Calculated properties

| crystal | case | functional | remark | result |
|---|---|---|---|---|
| ferroelectric Pca2_1 Hf0.5Zr0.5O2(001) film sandwiched between W(110) electrodes under short-circuit conditions | 8 cation layers thick, ordered alloy, bcc W strained to match the film, abrupt single-domain model, polarization referenced to cubic fluorite, 1/2 O added per outermost cation at the top interface | PBEsol with a finer k-mesh on r2SCAN+rVV10 geometries | not checked against measurements | excess energy of the P↑ state over the P↓ state -0.06 J/m^2 |
| a shorted capacitor of polar (Pca21) Hf0.5Zr0.5O2 (001) between Ti-ended TiN(111) electrodes | 8 cation planes thick, ordered alloy, rock-salt TiN strained to fit the film, abrupt single-domain model, polarization counted from cubic fluorite, with 1/6 O removed for each outermost cation at its top interface | PBEsol with a finer k-mesh on r2SCAN+rVV10 geometries | not checked against measurements | excess energy of the P↑ state over the P↓ state 0.14 J/m^2 |
| a shorted capacitor of tetragonal (P4mm) BaTiO3 (001) between SrO-ended SrRuO3(001) electrodes | 17 cation planes thick, ending in TiO2, cubic perovskite SrRuO3 strained to fit the film, abrupt single-domain model, with Zr in place of all the outermost cations at its top interface | r2SCAN+rVV10 | not checked against measurements | excess energy of the P↑ state over the P↓ state 0.01 J/m^2; top electrode (TE) bias at which neither polarisation direction is energetically favoured (first-order approximation) -0.03 V |
| short-circuited Pt/PbTiO3/Pt heterostructure (tetragonal P4mm film, all layers (001)-oriented) | 17 cation planes thick, ending in TiO2, fcc Pt strained to fit the film, abrupt single-domain model, with Zr in place of all the outermost cations at its top interface | RPBE on r2SCAN+rVV10 geometries | not checked against measurements | excess energy of the P↑ state over the P↓ state -1.51 J/m^2 |